GeSb2SeTe3 in Cm was studied in rev-vdW-DF2, where its heat of formation equals -0.13 eV per atom.

PtS2Se2Sn in No. 12 was studied in revTPSS (remark: doubtful: it includes the strain energy of another functional's geometry), where its heat of formation equals -0.38 eV per atom.

Within PBEsol, lanthanum cobalt boride (LaCo2B2) in No. 139 is found to have a heat of formation of -0.51 eV per atom.

1T-hafnium disulfide in No. 164 was studied in PET-MAD-S 1.6 (machine-learned potential) (remark: doubtful: it includes the strain energy of another functional's geometry), where its heat of formation equals -1.83 eV per atom.

Within PBEsol, ZrCrNbN3 in Imm2 is found to have a heat of formation of -1.21 eV per atom.

C2Si3Sn3 in No. 156 was studied in WC (remark: doubtful: it includes the strain energy of another functional's geometry), where its heat of formation equals 0.23 eV per atom.

AsIn2Sb in No. 46 was studied in PBE+D3(BJ) (remark: doubtful: it includes the strain energy of another functional's geometry), where its heat of formation equals -0.08 eV per atom.

Within SCAN, barium calcium tin oxide (BaCaSn2O6) in No. 123 (remark: doubtful: it includes the strain energy of another functional's geometry) is found to have a heat of formation of -2.40 eV per atom.

lead aluminum titanium oxide (PbAl2TiO6) in No. 123 was studied in PBEsol, where its heat of formation equals -2.27 eV per atom.

sodium lithium aluminum oxide (NaLiAl2O4) in No. 7 was studied in PBE, where its heat of formation equals -2.62 eV per atom.

Al4C2Sn in No. 160 was studied in PBE, where its heat of formation equals 0.08 eV per atom.

Within MACE-MPA-0 (machine-learned potential), indium gallium aluminum nitride (In2Ga3Al3N8) in No. 6 is found to have a heat of formation of -0.68 eV per atom.

Within PBE+U, FO3SbV in No. 14 is found to have a heat of formation of -2.34 eV per atom.

Within SevenNet-l3i5 (machine-learned potential), Ag2BC2 in No. 139 is found to have a heat of formation of 1.16 eV per atom.

tin silicide (Sn9Si7) in No. 6 was studied in rSCAN (remark: doubtful: it includes the strain energy of another functional's geometry), where its heat of formation equals 0.18 eV per atom.

MoReS2Te2 in No. 156 was studied in LDA (remark: doubtful: it includes the strain energy of another functional's geometry), where its heat of formation equals -0.34 eV per atom.

CeOTe in No. 216 was studied in r²SCAN+D3(BJ), where its heat of formation equals -1.35 eV per atom.

CaFe2O4 (calcium ferrite) in No. 141 was studied in AM05 (remark: doubtful: it includes the strain energy of another functional's geometry), where its heat of formation equals -1.62 eV per atom. When CaFe2O4 (Pnma) is measured, the formation enthalpy is -363.37 kcal/mol (298 K).

Within PBEsol, ZnCdTa2O7 in Imma is found to have a heat of formation of -2.24 eV per atom.

Within LDA, platinum iridium silicide (Pt3IrSi4) in No. 6 is found to have a heat of formation of -0.75 eV per atom.

Within LDA, gallium aluminum nitride (GaAlN2) in No. 156 (P3m1 site ordering, fraction of unlike pairs = 38%) (remark: doubtful: it includes the strain energy of another functional's geometry) is found to have a heat of formation of -1.43 eV per atom.

Within LDA, GeO6Si2 in No. 21 (remark: doubtful: it includes the strain energy of another functional's geometry) is found to have a heat of formation of -2.68 eV per atom.

strontium aluminum hafnium oxide (SrAl2HfO6) in No. 155 was studied in SCAN (remark: doubtful: it includes the strain energy of another functional's geometry), where its heat of formation equals -3.37 eV per atom.

Within vdW-DF-cx, C2NiO6Zn in No. 148 (remark: doubtful: it includes the strain energy of another functional's geometry) is found to have a heat of formation of -1.49 eV per atom.

zirconium titanium tin sulfide (ZrTiSn2S8) in No. 12 was studied in PBEsol, where its heat of formation equals -0.89 eV per atom.

Within r2SCAN, tungsten zirconium titanium nitride (W2ZrTiN4) in No. 25 (remark: doubtful: it includes the strain energy of another functional's geometry) is found to have a heat of formation of -0.93 eV per atom.

copper zinc oxide (CuZn2O3) in No. 44 was studied in PBE, where its heat of formation equals -1.05 eV per atom.

Within PBEsol, silver arsenide (AgAs2) in No. 205 (remark: doubtful: it includes the strain energy of another functional's geometry) is found to have a heat of formation of 0.19 eV per atom.

AlBiGaP in No. 25 was studied in rSCAN, where its heat of formation equals -0.19 eV per atom.

Within rev-vdW-DF2, ClITl2 in No. 38 is found to have a heat of formation of -0.95 eV per atom.

Within PET-MAD-S 1.6 (machine-learned potential), PbSiC2 in I-42d is found to have a heat of formation of 0.63 eV per atom.

Within PBE, tin germanide (SnGe) in No. 194 is found to have a heat of formation of 0.20 eV per atom.